Calculated properties

compound	space group	case	theory	remark	result
indium aluminum nitride (In3AlN4)	Cm	V_In^× center, site 2a at 0 0 0, In-rich	DFT (r2SCAN)	-	formation energy 4.78 eV
strontium tin oxide (Sr6SnO8)	Fm-3m	Cl_O center, site 24e at 0.21 0 0, in the growth that favours it most	r2SCAN with HSE06 band edges	-	formation energy with Fermi level at valence band top (charge +1) -2.15 eV; formation energy with Fermi level at valence band top (charge -1) 4.53 eV
MgCu2SiTe4	I-42m	Si_Mg center, in the growth that favours it most	r2SCAN+rVV10 with HSE06 band edges	further charges may be stable	formation energy with Fermi level in mid gap 1.46 eV
cobalt aluminum silicide (Co4Al3Si)	P4/mmm	(100)-oriented surface, terminated by Al3Si over 4 Co	DFT (r2SCAN)	-	work function 3.98 eV
CoBiSeO6	P-31c	(10-10)-oriented surface, terminated by Co (out of CoSe) over a half layer of O, a half layer of O, Se (out of CoSe) and Bi2O4, from the bulk band edges	r2SCAN+U	-	ionization energy 6.66 eV
Ru2Si3 (ruthenium sesquisilicide)	Pbcn	hole self-trapping	DFT (r2SCAN)	no self-trapped carrier was found	trapping energy 0.00 eV
KBaYSi2O7	P21/c	Ba vacancy, in the growth that favours it most	r2SCAN with HSE06 band edges	further charges may be stable	formation energy with Fermi level in mid gap -0.19 eV
SrSnS3	Pnma	self-trapped hole	DFT (r2SCAN)	-	trapping energy 0.13 eV; level above valence band 0.40 eV; distortion energy 0.27 eV
Bi4Ge3O12 (bismuth germanate)	I-43d	Bi_Ge center	r2SCAN with HSE06 band edges	-	transition level above valence band (-1/-3) 3.67 eV; transition level below conduction band (-1/-3) 1.28 eV
SnAg2SiTe4	Fmm2	(001)-oriented surface, terminated by a half layer of Ag over 2 Te, from the bulk band edges	hybrid DFT (HSE06)	-	electron affinity 4.25 eV
zircon thorium germanate	-	(100)-oriented surface, terminated by O over ThGeO2, from the bulk band edges	DFT (r2SCAN)	-	ionization energy 7.57 eV
intermetallic BaAg2Sn2	I4/mmm	V_Ag^× center, Ag-rich	DFT (r2SCAN)	-	formation energy 0.79 eV
4H-silicon carbide	-	complex of silicon-site germanium and silicon-site vanadium	hybrid DFT (HSE06)	-	transition level above valence band (+1/0) 1.08 eV; transition level below conduction band (+1/0) 2.06 eV; transition level above valence band (0/-1) 2.00 eV; transition level below conduction band (0/-1) 1.14 eV
alpha-platinum dioxide	P63mc	N_O center, site 2b at 1/3 2/3 0.39	r2SCAN+rVV10 with HSE06 band edges	-	emission width at 300 K (hole capture at charge -1) 0.36 eV
barium platinum oxide (Ba2Pt3O8)	C2/m	(111)-oriented surface, terminated by O over PtO	DFT (r2SCAN)	-	outer atoms move out from slab middle (O) -0.45 Å
BaSrSiS4	P21/m	(001) surface, ending in Ba over S	r2SCAN+rVV10	-	filled surface states above valence top 0.12 eV; tensile surface stress averaged over directions 0.4 N/m
Al4P6S18	C2	V_S center, site 4c at 0.08 0.02 0.76, in the growth that favours it most	r2SCAN+rVV10 with HSE06 band edges	further charges may be stable	formation energy with Fermi level in mid gap 0.56 eV
β-Ga2O3	C2/m	C on O's site next to C on O's site	hybrid DFT (HSE06)	-	binding energy (positive if they attract) (C_O(0) + C_O(+1) → C_O–C_O(+1)) 3.22 eV; binding energy (positive if they attract) (C_O(-1) + C_O(0) → C_O–C_O(-1)) 2.96 eV; binding energy (positive if they attract) (C_O(-1) + C_O(-1) → C_O–C_O(-2)) 3.16 eV
Sc4BS3	Cmmm	(110) surface, ending in half a plane of S over 2 Sc	DFT (r2SCAN)	-	work function 4.78 eV
RhGeTe	Pbca	Se on Te's site, in the growth that favours it most	r2SCAN with HSE06 band edges	-	formation energy with Fermi level in mid gap 0.15 eV
Ag6SiO8Se	I41/amd	C_O center, site 16h at 0 0.06 0.82, in equilibrium with the phases into which the crystal would decompose	r2SCAN with HSE06 band edges	-	formation energy with Fermi level at valence band top (charge +2) 9.48 eV; formation energy with Fermi level at valence band top (charge 0) 9.10 eV; formation energy with Fermi level at valence band top (charge -1) 10.19 eV
intermetallic Sc2RuAl3	P63/mmc	V_Al^× center, Al-rich	DFT (r2SCAN)	-	unrelaxed formation energy 2.78 eV; change of net moment -0.4 μB
ZrV6P4	P-6m2	(20-21) surface, ending in VP over 3 V and, on the other side, ending in P over 2 P	DFT (r2SCAN)	-	mean surface energy 1.86 J/m²; mean tensile surface stress averaged over directions 1.1 N/m
Y4RhAl	F-43m	(110) surface, ending in 4 Y over Y	DFT (r2SCAN)	-	work function 3.15 eV